formula  symmetry  system  method  density of states within about 0.2 eV of the Fermi level [states/eV per atom]
WIrO$_5$  #38  ε_[010] = -1%, uniaxial  PBE  0.236